monoclinic Co19PdB8P4 in C2/m, no. 12 by AM05 => density of states within about 0.4 eV of the Fermi level 1.055 states/eV per atom, spin polarisation near the Fermi level -13.94 %, largest spin moment on one atom 0.543 μB
trigonal Pt2Ag in P3, no. 143, neutral Pt-on-Ag antisite defect (Pt_Ag) (next to 3 Ag and 9 Pt), 36-atom simulation cell by PBEsol => density of states within about 0.4 eV of the Fermi level 0.930 states/eV per atom
tetragonal FePd2Au in P4/mmm, no. 123, Al-for-Fe substitution (Al_Fe), on 1 of 8 sublattice sites by PBEsol => density of states within about 0.4 eV of the Fermi level 0.657 states/eV per atom, spin polarisation near the Fermi level -50.48 %, net spin moment of the cell 25.2 μB, largest spin moment on one atom 3.096 μB
orthorhombic AuSn4Sb5 in Fmmm, no. 69 by r2SCAN => density of states within about 0.4 eV of the Fermi level 0.501 states/eV per atom
monoclinic Sn5HgSe6 in C2/m, no. 12 by HSE06 => density of states within about 0.4 eV of the Fermi level 0.174 states/eV per atom
beta′-Mg9Si5, Ge-for-Si substitution (Ge_Si) (site 2 of 3), on 1 of 10 sublattice sites by r2SCAN+SOC => density of states within about 0.4 eV of the Fermi level 0.066 states/eV per atom
B2 NiAl by optB86b-vdW => density of states within about 0.4 eV of the Fermi level 0.440 states/eV per atom
tetragonal Pd2Au in I4/mmm, no. 139, neutral missing Pd atom (v_Pd), 27-atom simulation cell by LDA => density of states within about 0.4 eV of the Fermi level 1.251 states/eV per atom
A15 Cr3Rh in Pm-3n, no. 223 by rev-vdW-DF2 => density of states within about 0.4 eV of the Fermi level 1.469 states/eV per atom
cubic Li3BaTa4O12 in Im-3, no. 204, neutral missing O atom (v_O), 40-atom simulation cell by WC => density of states within about 0.4 eV of the Fermi level 0.176 states/eV per atom
HfZrNb2N4 in P-1 by OFR2 => density of states within about 0.4 eV of the Fermi level 0.270 states/eV per atom
orthorhombic Y4As3Sb in Cmmm, no. 65 by r2SCAN+SOC => density of states within about 0.4 eV of the Fermi level 0.101 states/eV per atom
LuPd2Au2 in C2/m by BEEF-vdW => density of states within about 0.4 eV of the Fermi level 0.446 states/eV per atom
Pd6Ge2Sb in P31m by PBEsol => density of states within about 0.4 eV of the Fermi level 0.236 states/eV per atom
ScOsGe in P-62m by r2SCAN => density of states within about 0.4 eV of the Fermi level 0.249 states/eV per atom
orthorhombic CrIr5 in Amm2, no. 38, neutral Cr-on-Ir antisite defect (Cr_Ir) (site 1 of 5), 36-atom simulation cell by PBEsol => density of states within about 0.4 eV of the Fermi level 0.883 states/eV per atom